Calculated properties

## ZrAgSe2 [No. 164]
r2SCAN+rVV10 results
remark: the crystal is unstable
energy change ΔE on giving off solid Se: 0.03 eV per atom

## Sn9Rb4 [No. 107]
mBJ results
computed minimum direct gap minus fundamental gap with the modified Becke–Johnson potential: 0.14 eV